[DFT (r2SCAN)] Pd₈SbAs₂ (space group C2/m): electrons per atom (filled shells, As 4s) = 1.6, band centre from the Fermi level (filled shells, As 4s) = -12.24 eV, electrons per atom (filled shells, As 4p) = 3.4, band centre from the Fermi level (filled shells, As 4p) = -5.03 eV
[DFT (r2SCAN)] La₆Mg₂CO (space group Fm-3m): electrons per atom (filled shells, La 5d) = 2.2, band centre from the Fermi level (filled shells, La 5d) = -1.12 eV, electrons per atom (filled shells, La 4f) = 0.1, band centre from the Fermi level (filled shells, La 4f) = -1.52 eV, electrons per atom (filled shells, C 2p) = 3.0, band centre from the Fermi level (filled shells, C 2p) = -1.69 eV
[DFT (r2SCAN)] Mn₄P₆N₁₂S (space group I-43m): electrons per atom (filled shells, S 3p) = 5.1, band centre from the valence band top (filled shells, S 3p) = -2.94 eV
[DFT (r2SCAN)] CeIrAlH₂ (space group P6₃/mmc): electrons per atom (filled shells, Ce 5d) = 2.1, band centre from the Fermi level (filled shells, Ce 5d) = -3.41 eV, electrons per atom (filled shells, Ce 4f) = 1.2, band centre from the Fermi level (filled shells, Ce 4f) = -0.44 eV, electrons per atom (filled shells, Ir 5d) = 8.0, band centre from the Fermi level (filled shells, Ir 5d) = -3.20 eV
[r2SCAN+rVV10] C₂H₈I₂N₄S₂ (space group C2/c): electrons per atom (filled shells, C 2p) = 1.9, band centre from the valence band top (filled shells, C 2p) = -6.65 eV, electrons per atom (filled shells, H 1s) = 0.5, band centre from the valence band top (filled shells, H 1s) = -8.57 eV, electrons per atom (filled shells, N 2p) = 4.0, band centre from the valence band top (filled shells, N 2p) = -6.44 eV
[DFT (r2SCAN)] NiGe₁₄Si₁₇ (space group Pm): electrons per atom (filled shells, Ni 3d) = 8.8, band centre from the Fermi level (filled shells, Ni 3d) = -2.43 eV, electrons per atom (filled shells, Ge 4s) = 1.3, band centre from the Fermi level (filled shells, Ge 4s) = -9.34 eV, electrons per atom (filled shells, Ge 4p) = 2.8, band centre from the Fermi level (filled shells, Ge 4p) = -3.72 eV
[DFT (r2SCAN)] Cs₃KAu₂O (space group Immm): electrons per atom (filled shells, Cs 5p) = 6.0, band centre from the valence band top (filled shells, Cs 5p) = -9.45 eV, electrons per atom (filled shells, K 3p) = 6.0, band centre from the valence band top (filled shells, K 3p) = -14.48 eV, electrons per atom (filled shells, Au 5d) = 10, band centre from the valence band top (filled shells, Au 5d) = -3.46 eV
[r2SCAN+U] AgMnPO₄ (silver manganese phosphate) (space group P-1): electrons per atom (filled shells, Ag 4d) = 9.9, band centre from the valence band top (filled shells, Ag 4d) = -1.98 eV, electrons per atom (filled shells, Mn 3d) = 5.2, band centre from the valence band top (filled shells, Mn 3d) = -2.37 eV, electrons per atom (filled shells, P 3p) = 1.1, band centre from the valence band top (filled shells, P 3p) = -6.39 eV
[DFT (r2SCAN)] La₂RhAuC (space group P4/mmm): electrons per atom (filled shells, La 5d) = 2.0, band centre from the Fermi level (filled shells, La 5d) = -2.60 eV, electrons per atom (filled shells, La 4f) = 0.2, band centre from the Fermi level (filled shells, La 4f) = -2.24 eV, electrons per atom (filled shells, Rh 4d) = 8.0, band centre from the Fermi level (filled shells, Rh 4d) = -2.94 eV
[r2SCAN+rVV10] C2H8N4O6Zn (space group P-1): electrons per atom (filled shells, N 2p) = 3.4, band centre from the valence band top (filled shells, N 2p) = -3.81 eV, electrons per atom (filled shells, H 1s) = 0.4, band centre from the valence band top (filled shells, H 1s) = -6.67 eV
[r2SCAN+rVV10] C₁₂H₂₈N₄O₂P₂ (space group P-1): electrons per atom (filled shells, O 2p) = 5.0, band centre from the valence band top (filled shells, O 2p) = -2.50 eV, electrons per atom (filled shells, N 2p) = 3.5, band centre from the valence band top (filled shells, N 2p) = -3.93 eV
[r2SCAN+rVV10] Na₄TiSe₄ (space group C2/c): electrons per atom (filled shells, Ti 3d) = 2.7, band centre from the valence band top (filled shells, Ti 3d) = -1.92 eV, electrons per atom (filled shells, Se 4p) = 5.0, band centre from the valence band top (filled shells, Se 4p) = -1.70 eV